Calculations on the Zn_Ga–Zn_Ga pair in wurtzite GaN (charge 0, spin 1, about Cs symmetry, nucleus: N with 2 Ga at 1.93 Å and 2 Zn at 2.06 Å, with the most spin) with PBEsol on HSE06 geometries (remark: probably depends on the cell's size) yield a ¹⁴N Fermi contact hyperfine constant of 5.75 MHz, a ¹⁴N dipolar HFCC A_dip (A∥ = A_iso + 2A_dip) of 5.52 MHz, a ¹⁴N nuclear quadrupole coupling constant of 1.09 MHz and an atomic spin population (Voronoi partitioning) of 0.380 electrons.

With PBEsol on HSE06 geometries, we obtain for Be on Al's site next to a vacancy of N in wurtzite AlN (space group P63mc) (charge -1, spin 1/2, about Cs symmetry, nucleus: N with 4 Al at 1.88 to 1.91 Å, 1.91 Å from the atom with the most spin, mean of 2 alike) a ¹⁴N Fermi contact hyperfine constant of 15.5 MHz, a ¹⁴N dipolar HFCC A_dip (A∥ = A_iso + 2A_dip) of 1.15 MHz, a ¹⁴N nuclear quadrupole coupling constant of 0.14 MHz and an atomic spin population (Voronoi partitioning) of 0.029 electrons.

Calculations on the Mg_B–Mg_B pair in cubic BN (charge -1, spin 1/2, about C2v symmetry, nucleus: N with 3 B at 1.51 to 1.53 Å and 1 Mg at 1.84 Å, 2.75 Å from the atom with the most spin, mean of 2 alike) with HSE06 yield a ¹⁴N Fermi contact hyperfine constant of 5.32 MHz, a ¹⁴N dipolar HFCC A_dip (A∥ = A_iso + 2A_dip) of 5.55 MHz, a ¹⁴N nuclear quadrupole coupling constant of -2.63 MHz, an EFG asymmetry parameter η of 0.08, an atomic spin population (Voronoi partitioning) of 0.090 electrons and a s-projected spin magnetization within the atom's PAW sphere of 0.003 electrons.